First-principles data

Q: What does LAK on r2SCAN geometries give for an O atom (bonded to 2 In, 1 Ga and 1 Zn; 2.98 Å from the defect) at an O vacancy holding one H (charge +1; as H on metal; the missing O was bonded to 2 Ga and 1 Zn; nearest metals Ga at 1.8 Å, Zn at 1.8 Å, Ga at 2.9 Å, Zn at 3.8 Å and Ga at 3.9 Å) in amorphous InGaZnO4 (a-InGaZnO4) (remark: such values missed their lab check; a learned potential made the glass)?
A: The electric quadrupole coupling constant C_Q of the O-17 nucleus is 3.10 MHz.

Q: What does LAK on r2SCAN geometries give for an O atom (bonded to 2 In, 1 Ga and 1 Zn at 1.90 to 2.36 Å) in a-In–Ga–Zn–O with cation ratio In:Ga:Zn = 2:2:1 (defect-free quenched configuration #3) (remark: such values missed their lab check; a learned potential made the glass)?
A: The electric quadrupole coupling constant C_Q of the O-17 nucleus is -1.49 MHz.

Task: estimate the HSE06 on r2SCAN geometries result for an O atom (neighbours Zn at 1.95 Å (which has 4 O), Zn at 1.98 Å (4 O), In at 2.19 Å (6 O), Zn at 2.30 Å (4 O); 2.65 Å from the defect) at interstitial H (charge -1; as H on metal; nearest metals Zn at 1.6 Å, Zn at 1.8 Å, Zn at 1.8 Å, Zn at 2.5 Å and Zn at 3.3 Å) in amorphous In-Zn oxide (In:Zn = 1:3) (remark: such values missed their lab check; a learned potential made the glass; usually not the lowest form at this charge).
Answer: electric quadrupole coupling constant C_Q of the O-17 nucleus 4.50 MHz and asymmetry ηQ of the quadrupole coupling tensor 0.77

Task: estimate the LAK on r2SCAN geometries result for an O atom (bonded to 1 In and 3 Zn; 3.24 Å from the defect) at interstitial H (charge -1; as a hydroxyl; nearest metals Zn at 2.2 Å, Zn at 2.4 Å, In at 2.6 Å, In at 2.6 Å and In at 2.7 Å) in amorphous InZnO_x (In/Zn = 1/1) (remark: such values missed their lab check; a learned potential made the glass; metals trap two of the electrons, and in HSE06 such forms are almost never as stable as charge +1; includes a lasting rearrangement of the glass).
Answer: electric quadrupole coupling constant C_Q of the O-17 nucleus 2.25 MHz

Q: What does r2SCAN meta-GGA give for an O atom (bonded to 1 In and 3 Zn; 2.64 Å from the defect) (the higher in coupling of 2 such) at an O vacancy holding one H (charge -1; as H on metal; the missing O was bonded to 2 In and 2 Zn; nearest metals Zn at 1.9 Å, Zn at 2.0 Å, In at 2.2 Å, In at 2.4 Å and Zn at 3.3 Å) in amorphous In-Zn oxide (In:Zn = 1:2) (remark: such values missed their lab check; a learned potential made the glass; it may ionize in a larger cell; metals trap two of the electrons, and in HSE06 such forms are almost never as stable as charge +1)?
A: The electric quadrupole coupling constant C_Q of the O-17 nucleus is 2.62 MHz and the asymmetry ηQ of the quadrupole coupling tensor is 0.49.

Task: estimate the r2SCAN meta-GGA result for an O atom (bonded to 3 In and 1 Ga; to 2 In and 1 Ga without the defect; 2.48 Å from the defect) at interstitial H (charge -1; as H on metal; nearest metals Ga at 1.6 Å, In at 2.5 Å, Ga at 3.0 Å, Ga at 3.2 Å and Ga at 3.5 Å) in amorphous In-Ga oxide (In:Ga = 1:5) (remark: such values missed their lab check; a learned potential made the glass; usually not the lowest form at this charge).
Answer: electric quadrupole coupling constant C_Q of the O-17 nucleus 1.49 MHz and asymmetry ηQ of the quadrupole coupling tensor 0.70

Task: estimate the LAK on r2SCAN geometries result for an O atom (bonded to 3 Ga and 1 Zn at 1.84 to 2.31 Å) in a-In–Ga–Zn–O with cation ratio In:Ga:Zn = 1:2:1 (defect-free quenched configuration #1) (remark: such values missed their lab check; a learned potential made the glass).
Answer: electric quadrupole coupling constant C_Q of the O-17 nucleus -3.17 MHz

Task: estimate the HSE06 on r2SCAN geometries result for an O atom (bonded to 4 In; 3.52 Å from the defect) at an O vacancy holding one H (charge +1; as H on metal; the missing O was bonded to 3 In and 1 Ga; nearest metals In at 2.0 Å, Ga at 2.0 Å, In at 2.7 Å, In at 3.3 Å and Ga at 3.6 Å) in a-In–Ga–Zn–O with cation ratio In:Ga:Zn = 2:1:1 (remark: such values missed their lab check; a learned potential made the glass).
Answer: electric quadrupole coupling constant C_Q of the O-17 nucleus -1.66 MHz

Task: estimate the HSE06 on r2SCAN geometries result for an O atom (bonded to 3 In and 1 Zn; 3.69 Å from the defect) at an O vacancy holding one H (charge -1; as H on metal; the missing O was bonded to 3 In and 1 Zn; nearest metals In at 1.7 Å, In at 2.0 Å, In at 2.3 Å, In at 3.5 Å and In at 3.9 Å) in a-In–Ga–Zn–O with cation ratio In:Ga:Zn = 10:1:1 (remark: such values missed their lab check; a learned potential made the glass; it may ionize in a larger cell; metals trap two of the electrons, and in HSE06 such forms are almost never as stable as charge +1).
Answer: electric quadrupole coupling constant C_Q of the O-17 nucleus 1.47 MHz

Q: What does HSE06 on r2SCAN geometries give for an O atom (bonded to 2 In and 2 Ga; 2.92 Å from the defect) at an O vacancy (charge 0; the missing O was bonded to 3 In and 1 Zn; nearest metals In at 1.9 Å, In at 2.2 Å, Zn at 2.3 Å, In at 2.3 Å and Zn at 3.2 Å) in a-In–Ga–Zn–O with cation ratio In:Ga:Zn = 4:2:3 (remark: such values missed their lab check; a learned potential made the glass; it may ionize in a larger cell)?
A: The electric quadrupole coupling constant C_Q of the O-17 nucleus is 2.54 MHz.

Task: estimate the LAK on r2SCAN geometries result for an O atom (bonded to 2 In and 1 Zn at 1.95 to 2.08 Å) in a-In–Ga–Zn–O with cation ratio In:Ga:Zn = 3:1:2 (defect-free quenched configuration #7) (remark: such values missed their lab check; a learned potential made the glass).
Answer: electric quadrupole coupling constant C_Q of the O-17 nucleus 3.07 MHz

Task: estimate the LAK on r2SCAN geometries result for an O atom (bonded to 1 In and 3 Zn; 3.23 Å from the defect) at an O vacancy (charge +2; the missing O was bonded to 4 Zn; nearest metals Zn at 1.9 Å, Zn at 2.0 Å, Zn at 2.1 Å, Zn at 2.5 Å and Zn at 2.9 Å) in amorphous In-Zn oxide (In:Zn = 1:5) (remark: such values missed their lab check; a learned potential made the glass).
Answer: electric quadrupole coupling constant C_Q of the O-17 nucleus 0.97 MHz

Task: estimate the LAK on r2SCAN geometries result for an O atom (bonded to 4 In; 3.21 Å from the defect) at an O vacancy holding one H (charge -1; as H on metal; the missing O was bonded to 2 In and 2 Ga; nearest metals Ga at 2.0 Å, In at 2.2 Å, In at 2.4 Å, Ga at 2.5 Å and Ga at 3.3 Å) in amorphous InGaO_x (In/Ga = 3/1) (remark: such values missed their lab check; a learned potential made the glass; it may ionize in a larger cell; metals trap two of the electrons, and in HSE06 such forms are almost never as stable as charge +1; includes a lasting rearrangement of the glass).
Answer: electric quadrupole coupling constant C_Q of the O-17 nucleus 1.42 MHz

Task: estimate the HSE06 on r2SCAN geometries result for an O atom (bonded to 3 In and 1 Zn; to 2 In and 2 Zn without the defect; 3.01 Å from the defect) at interstitial H (charge -1; as a hydroxyl; nearest metals Zn at 2.3 Å, Zn at 2.5 Å, In at 2.7 Å, In at 2.9 Å and In at 2.9 Å) in amorphous InZnO_x (In/Zn = 2/1) (remark: such values missed their lab check; a learned potential made the glass; it may ionize in a larger cell; metals trap two of the electrons, and in HSE06 such forms are almost never as stable as charge +1; includes a lasting rearrangement of the glass).
Answer: electric quadrupole coupling constant C_Q of the O-17 nucleus -2.82 MHz

Task: estimate the LAK on r2SCAN geometries result for an O atom (bonded to 2 In and 1 Zn; to 3 In without the defect; 2.62 Å from the defect) at interstitial H (charge -1; as a hydroxyl; nearest metals Zn at 2.4 Å, Zn at 2.5 Å, Zn at 2.6 Å, In at 2.8 Å and Zn at 3.1 Å) in a-In–Ga–Zn–O with cation ratio In:Ga:Zn = 1:1:2 (remark: such values missed their lab check; a learned potential made the glass; it may ionize in a larger cell; metals trap two of the electrons, and in HSE06 such forms are almost never as stable as charge +1).
Answer: electric quadrupole coupling constant C_Q of the O-17 nucleus 4.91 MHz

Q: What does r2SCAN meta-GGA give for an O atom (bonded to 2 Ga and 1 Zn at 1.84 to 2.01 Å) in a-In–Ga–Zn–O with cation ratio In:Ga:Zn = 1:3:6 (defect-free quenched configuration #1) (remark: such values missed their lab check; a learned potential made the glass)?
A: The electric quadrupole coupling constant C_Q of the O-17 nucleus is 5.14 MHz and the asymmetry ηQ of the quadrupole coupling tensor is 0.64.

Task: estimate the LAK on r2SCAN geometries result for an O atom (bonded to 3 Ga; 2.40 Å from the defect) (the lower in coupling of 2 such) at an O vacancy holding two H (charge 0; as two H on metals; the missing O was bonded to 4 Ga; nearest metals Ga at 1.8 Å, Ga at 2.1 Å, Ga at 2.2 Å, Ga at 2.3 Å and Ga at 3.2 Å) in amorphous Ga2O3 (a-Ga2O3) (remark: such values missed their lab check; a learned potential made the glass).
Answer: electric quadrupole coupling constant C_Q of the O-17 nucleus -4.45 MHz

Task: estimate the r2SCAN with semicore states result for an O atom (bonded to 3 In and 1 Ga at 2.00 to 2.23 Å) in amorphous In-Ga-Zn oxide (In:Ga:Zn = 3:2:1) (defect-free, quenched sample 2) (remark: such values missed their lab check; a learned potential made the glass).
Answer: electric quadrupole coupling constant C_Q of the O-17 nucleus -2.34 MHz

Q: What does LAK on r2SCAN geometries give for an O atom (bonded to 2 Ga and 2 Zn; 2.97 Å from the defect) at an O vacancy holding one H (charge +1; as H on metal; the missing O was bonded to 1 In, 1 Ga and 2 Zn; nearest metals Ga at 1.8 Å, Zn at 1.9 Å, In at 2.4 Å, Zn at 2.6 Å and Ga at 3.6 Å) in a-In–Ga–Zn–O with cation ratio In:Ga:Zn = 1:3:2 (remark: such values missed their lab check; a learned potential made the glass)?
A: The electric quadrupole coupling constant C_Q of the O-17 nucleus is -2.51 MHz.